DFT results

C₁₀H₅ClS₃ (No. 2) by BEEF-vdW (remark: doubtful: it includes the strain energy of another functional's geometry) → formation energy 0.04 eV per atom
ordered Sn₀.₅Ge₀.₅Te (No. 123) by rVV10 → formation energy -0.19 eV per atom
Ge₃Sc₂Se₂Te₄ (No. 160) by OFR2 (remark: doubtful: it includes the strain energy of another functional's geometry) → formation energy -0.63 eV per atom
Ca₂IrBiO₆ (No. 148) by LDA (remark: doubtful: it includes the strain energy of another functional's geometry) → formation energy -2.16 eV per atom
rutile-type zirconium dioxide by r2SCAN → formation energy -3.74 eV per atom; vs lab value: ZrO2 (phase not stated): formation enthalpy -1100.6 kJ/mol (298 K)
ordered TiIn₀.₈Ga₀.₂ (No. 123) by PBEsol → formation energy -0.29 eV per atom
NiPdAu2In (P3m1) by PET-OMat-S (machine-learned potential) → formation energy -0.08 eV per atom
MnPb₂ (No. 140) by optPBE-vdW (remark: not the ground state; doubtful: it includes the strain energy of another functional's geometry) → formation energy 0.29 eV per atom
HfTi₂Se₆ (No. 12) by r2SCAN-L (remark: doubtful: it includes the strain energy of another functional's geometry) → formation energy -1.31 eV per atom
ordered GaTe₀.₂₅S₀.₇₅ (No. 12), P1 ordered phase, 50% dissimilar pairs by rev-vdW-DF2 → formation energy -0.61 eV per atom
MgMn4Se2Te3 (I-4m2), spins ferromagnetic by r2SCAN → formation energy -0.78 eV per atom
Pb2CdH6 (I4/mmm) by HSE06 (remark: doubtful: it includes the strain energy of another functional's geometry) → formation energy 0.47 eV per atom
In3AlB8 (P6/mmm) by PBEsol → formation energy 0.36 eV per atom
Ca3Ag2Ga (P4/mmm) by r2SCAN → formation energy -0.35 eV per atom
Hf₂FeIn (No. 123) by r2SCAN (remark: doubtful: it relaxed to a cell whose proportions differ from the given one's by over 8%) → formation energy -0.20 eV per atom
FePdMn2N (P4/mmm) by MS-PBEl (remark: doubtful) → formation energy -0.29 eV per atom
Li₂ZnGeS₄ (No. 121) by LDA (remark: doubtful: it includes the strain energy of another functional's geometry) → formation energy -0.96 eV per atom
Y4Ni2ZnGa (R-3m) by PBEsol → formation energy -0.40 eV per atom
MnB₂GeO₆ (No. 148), spin-polarized, FM by r2SCAN → formation energy -2.25 eV per atom
La2AgSi (Fm-3m) by PBEsol → formation energy -0.43 eV per atom
Ge₅Si₄C (No. 44) by optPBE-vdW (remark: doubtful: it includes the strain energy of another functional's geometry) → formation energy 0.24 eV per atom
V₂Ta₃W₂C₇ (No. 160) by PBEsol → formation energy -0.36 eV per atom
Np₂Rh₂Zn (No. 127) by PBEsol → formation energy -0.03 eV per atom
NbRu₄Mo (No. 12) by MACE-MPA-0 (machine-learned potential) → formation energy 0.13 eV per atom